Calculations on a C atom (in CH3; bonded to 3 H, and to Si of the surface) of reacted AlMe3 (split into C2H6Al (on Si) and CH3 (on Si)) on bare Si(111), with adatoms and rest atoms (2×2) (coverage 0.65 per nm²) with r²SCAN on r²SCAN+rVV10 geometries (remark: the real surface's full reconstruction is left out; other products may be lower) yield a Bader charge of C (ground state) of -0.77 e, a Bader charge of C (with the core hole, counting its charge) of -1.39 e and an adsorbate's gain of Bader electrons with the core hole (which overstates the charge transfer) of 0.27.
Calculations on an O atom (neighbours Zn at 1.87 Å (which has 4 O), Zn at 1.93 Å (4 O), Zn at 1.93 Å (4 O), In at 2.29 Å (4 O); 2.53 Å from the defect) at an O vacancy with one H 2.8 Å away (charge -1; as H on metal; the missing O was bonded to 1 In, 1 Ga and 2 Zn; the metals nearest to the vacant site are Ga at 1.5 Å, In at 1.8 Å, Zn at 2.7 Å, Zn at 2.9 Å and Zn at 3.0 Å) in non-crystalline In–Ga–Zn oxide with [In]:[Ga]:[Zn] = 3:1:2 with LAK ΔSCF on r²SCAN geometries (remark: not checked against measurements; a learned potential made the glass; it may ionize in a larger cell; metals trap two of the electrons, and in HSE06 such forms are almost never as stable as charge +1; without the cell's charged background, about 0.2 eV higher per unit of positive charge) yield a core-level O 1s binding-energy shift (relative to its element's mean in the defect-free film) of -0.47 eV.
Calculations on Mo in place of one Co atom 1.9 Å below the Co/Si-terminated CoSi2(110) surface (Mo relaxes off the site) with RPBE on rescaled rev-vdW-DF2 geometries (remark: the same calculation in rev-vdW-DF2 missed its lab check on pure metals; metastable, as the impurity lies lower away from the site) yield a substitution energy (Mo taken from solid Mo, Co returned to ferromagnetic solid Co) of 1.71 eV.
With r²SCAN+rVV10, we obtain for the reaction Ga-O + HCl → Ga-Cl + H-O of one molecule with one Ga-O bond in Ga₂O₃ glass (product, from one representative scissile bond (1.85 Å) with the attacked Ga centre bound to 4 O and the leaving-group O bound to 3 Ga at 113° and 130° to the scissile bond) (remark: a learned potential made the glass; other bonds change too; the molecule falls apart with no barrier; the attacked bond doesn't fully break) a Bader charge of the attacked Ga of 1.92 e, a Bader charge of the leaving O of -1.29 e, a Bader charge of the molecule's Cl of -0.62 e and a Bader charge of the transferred H of 0.63 e.
With r2SCAN, we obtain for a pair made of substitutional hafnium on the aluminum site and the hydrogen interstitial (Hf_Al–Hᵢ) in rhombohedral perovskite LaAlO₃ (charge 0, atom: O with 1 Al at 1.85 Å, 1 Hf at 2.07 Å and 3 La at 2.33 to 3.12 Å, 2.1 Å from the defect) a Bader charge of O (ground state) of -1.42 e and a change in the Bader charge of O (from the perfect crystal) of 0.13 e.
With HISS, we obtain for a Zn dopant on a B site in c-BN (μ_tot(q = +1) = 2 μB, μ_tot(q = 0) = 1 μB) a mass-weighted displacement ΔQ between the charge states (+1/0) of 0.63 amu^½ Å and a largest displacement of an atom between the charge states (+1/0) of 0.05 Å.
Calculations on a pair made of substitutional magnesium on the hafnium site and substitutional tantalum on the hafnium site (MgHf–TaHf) in monoclinic HfO₂ (charge -2, spin 1/2, about C1 symmetry, nucleus: Hf with 7 O at 2.06 to 2.24 Å, 3.44 Å from the atom with the most spin) with PBEsol on HSE06 geometries yield a net spin on the atom (in its Voronoi cell) of 0.024 electrons.
With r²SCAN+rVV10, we obtain for polar orthorhombic Hf₀.₅Zr₀.₅O₂ (space group Pca2_1) with 9.38% of the cations replaced by Y and 9.38% by V (zero stress, single Hf₁₃Zr₁₃Y₃V₃O₆₄ SQS cell, homogeneous polarization switching with polar and spacer layers interchanged) (remark: not checked against measurements; the polar phase is strongly distorted) a switching barrier of 29.4 meV per formula unit, an energy of the reversed state relative to the start, with the dopants left in place of 11.9 meV per formula unit and a spontaneous polarization (half the charge switched along c) of 38.5 μC/cm².
With r²SCAN+rVV10, we obtain for the reaction H2S(g) → SH* + H* (dissociative adsorption; SH goes to the In atom and H to the As atom) at a threefold atom at the trench's edge and the dimer atom that it bears (bare In and bare As) on clean (001) surface of InAs in the β2(2×4) structure (2.96 nm² simulation cell) (remark: not checked against measurements) an adsorption energy before reaction (negative if bound) of -0.66 eV and a reaction energy (from the separated reactants to the product) of -0.91 eV.
With r²SCAN-D4/SMD//B3LYP-D4, we obtain for the aqueous cleavage of the Zn-O bond of Zn(OH)(H2O)2-OZn(OH)(H2O)2 (a cluster model of an oxide of In, Ga, Zn or Sn, such as IGZO or ITO) by NH2OH (by its O) (3 further explicit waters, etchant at 1 mol/L, a path on which the metal first binds the new group) (remark: this method missed its lab check; the change with temperature is unreliable; the metal has fewer neighbors than in many solids, so may react far more easily than its film; the metal may hold too few waters; ωB97M-V's barriers on metals are below measured ones; forms with a further bridge, which can be much lower, were left out) a log10 of the Eyring rate per bond in s⁻¹ (80 °C, 1 mol/L of etchant) of 8.2.
Calculations on H loss from Si₃H₈* to give SiH₃SiH₂SiH₂* and H* on the Si-terminated (111) facet of NiSi₂ already carrying 15.6 Si adatoms per nm² (periodic surface cell of 1.15 square nanometres) with rev-vdW-DF2 (remark: this method missed its lab check on clean surfaces' barriers) yield an activation barrier from the adsorbed reactant of 0.75 eV, an energy of the transition state relative to the gas-phase reactant of 0.30 eV and an energy of the transition state less that on the clean surface, both relative to the gas of 0.09 eV.
With harmonic transition-state theory on rev-vdW-DF2, we obtain for the reaction Ir(C2H4)2(Cp)* → Ir(cyclo[CCHCHCHCH])(C2H4)2* + H* on Ir(211) precovered with 5.5 H per nm² (periodic surface cell of 1.82 square nanometres) (remark: this method missed its lab check on clean surfaces' barriers; an adsorbate's ring lies on the surface, and has nearly left its metal; the barrier may be far too high, as the path may not begin at the reactant's lowest pose; may be too fast, as any rise to the separated fragments isn't counted) a log10 of the forward rate constant in s⁻¹ (200 °C) of 3.0, a log10 of the forward rate constant in s⁻¹ (300 °C) of 4.6 and a log10 of the forward rate constant in s⁻¹ (400 °C) of 5.7.
With ωB97M-V/SMD//B3LYP-D4, we obtain for Hf–O bond cleavage in Hf(OH)F₂-OHf(OH)₃ (a cluster model of HfO₂) by H₂O₂ in aqueous solution with the reagent's O–O bond left intact (3 additional explicit water molecules, 1 M etchant, pathway in which the metal first binds the incoming group) (remark: this method missed its lab check; the metal has fewer neighbors than in many solids, so may react far more easily than its film; the metal may hold too few waters; ωB97M-V's barriers on metals are below measured ones; forms with a further bridge, which can be much lower, were left out) a Gibbs energy barrier at 25 °C (largest rise from the reactants or any minimum reached first) of 67.5 kJ/mol and a log10 of the Eyring rate per bond in s⁻¹ (25 °C, 1 mol/L of etchant) of 1.0.
With rev-vdW-DF2, we obtain for an ordered monolayer of the sulfonic acid C8H18O3S (R-SO3H → RSO3* + H*, R = octyl, H* on a surface anion) on bare hexagonal La2O3(0001) (3.74 molecules per nm², 2 per cell) (remark: not checked against measurements; includes a rearrangement of the surface) a reaction energy per molecule (from the uncoated surface and the gas, negative if favourable) of -3.14 eV and a reaction energy per area (from the uncoated surface and the gas, negative if favourable) of -11.7 eV/nm².
With ωB97M-V//ωB97X-D3(BJ), we obtain for gaseous TiCl4(thf) (name: tetrachloro(tetrahydrofuran)titanium) (remark: not checked against measurements) a vertical ionization energy of 10.63 eV, an adiabatic ionization energy of 9.49 eV and a vertical electron affinity of 2.28 eV.
Calculations on vacancy-mediated diffusion of substitutional S paired with a vacancy on the Ir sublattice along the Σ3 (111)[11̄0] symmetric tilt boundary of CsCl-type IrAl with RPBE (remark: not checked against measurements; a path might leave an antisite behind; a lower path may exist) yield a migration barrier (along [1-10]) of 1.85 eV, a migration barrier (along [11-2]) of 1.85 eV, a migration barrier in the easiest direction minus the bulk's of -2.27 eV and a migration barrier in the easiest direction minus the bulk's, plus the segregation energy of -3.70 eV.